Calculated properties

N migration by the interstitial mechanism in VSi2 (P6222) (in the fastest direction, within the (001) plane) was studied in r2SCAN + harmonic transition-state theory (remark: not checked against measurements), where its log₁₀[D(100 °C)/(m² s⁻¹)] equals -17.4, its log₁₀[D(400 °C)/(m² s⁻¹)] equals -12.6, its log₁₀[D(800 °C)/(m² s⁻¹)] equals -10.3, its effective activation energy of diffusivity, −kB d(ln D)/d(1/T), at 400 °C equals 0.80 eV and its log10 of the diffusion pre-exponential factor D0 (m²/s) at 400 °C equals -6.6.

O migration by the interstitial mechanism in NbN (P-6m2) (in the fastest direction, along [001]) was studied in r2SCAN+rVV10 + harmonic transition-state theory on rescaled r2SCAN geometries and vibrations (remark: not checked against measurements; a lower path may have been missed; most of the impurity would be trapped at vacancies, so a measured diffusivity would be lower), where its log₁₀[D(100 °C)/(m² s⁻¹)] equals -51.5, its log₁₀[D(400 °C)/(m² s⁻¹)] equals -31.2, its log₁₀[D(800 °C)/(m² s⁻¹)] equals -21.8, its effective activation energy of diffusivity, −kB d(ln D)/d(1/T), at 400 °C equals 3.38 eV and its log10 of the diffusion pre-exponential factor D0 (m²/s) at 400 °C equals -5.9.

Diffusion of interstitial Cl in hafnium nitride (Fm3̄m) (host N pushed off its site and replaced by Cl in the relaxed initial state) was studied in r2SCAN + harmonic transition-state theory (remark: not checked against measurements; the small cell strains the interstitial, raising its energy; the small cell strains the saddle, raising its energy; most of the impurity would be trapped at vacancies, so a measured diffusivity would be lower), where its log₁₀[D(100 °C)/(m² s⁻¹)] equals -34.5, its log₁₀[D(400 °C)/(m² s⁻¹)] equals -22.3, its log₁₀[D(800 °C)/(m² s⁻¹)] equals -16.7, its effective activation energy of diffusivity, −kB d(ln D)/d(1/T), at 400 °C equals 2.03 eV and its log10 of the diffusion pre-exponential factor D0 (m²/s) at 400 °C equals -7.2.

an extra O atom in amorphous Ir45Ta55 (mean over cells, no tunneling) was studied in PBEsol + harmonic transition-state theory on rescaled r2SCAN geometries and vibrations (remark: not checked against measurements; the glass itself settled at a site, which makes this unsure; a most stable site has a host atom moved to another place, and a lower one may have been missed; a site's energy may be too low, if the glass itself settled; for H in metallic glasses such barriers are mostly above the measured ones; a learned potential made the glass; may be off by several orders of magnitude), where its common logarithm of the diffusion coefficient D (m² s⁻¹) at 25 °C equals -41.3, its common logarithm of the diffusion coefficient D (m² s⁻¹) at 100 °C equals -34.3 and its common logarithm of the diffusion coefficient D (m² s⁻¹) at 400 °C equals -22.0.